r2SCAN+rVV10 run on 6-atom nickel cluster adsorbed on θ-TaN(0001) whose next N sites are all filled by NH, lowest-energy geometry found, no chemical reaction with the support (remark: this method missed its lab check; a lower flat form between the capping groups may have been missed; a much lower form may have been missed; a larger cell may hold a lower, longer shape; rests on an intact structure that is metastable against reacting with the surface; the program warned about an electronic state; the slab's magnetism may be an artefact; a cluster changed between flat and heaped in this method; an idealized termination) finished: energy to split into adsorbed clusters of 3 and 3 atoms = 1.06 eV
RPBE run on Ta6 cluster on Cu(111), lowest-energy geometry found, no chemical reaction with the support (remark: the same calculation in r2SCAN+rVV10 missed its lab check; a larger cell may hold a lower, longer shape; rests on an intact structure that is metastable against reacting with the surface) finished: energy to split into adsorbed clusters of 3 and 3 atoms = 2.97 eV
rev-vdW-DF2 run on Cu_6 cluster on a 1T-PtSe2 monolayer, lowest-energy geometry found, no chemical reaction with the support (remark: the same calculation in r2SCAN+rVV10 missed its lab check; rests on an intact structure that is metastable against reacting with the surface) finished: energy to split into adsorbed clusters of 3 and 3 atoms = 1.89 eV
GGA-PBEsol run on cluster of 6 W atoms on the bare TiC(100) surface, lowest-energy geometry found, no chemical reaction with the support (remark: the same calculation in r2SCAN+rVV10 missed its lab check; rests on an intact structure that is metastable against reacting with the surface) finished: energy to split into adsorbed clusters of 3 and 3 atoms = 3.84 eV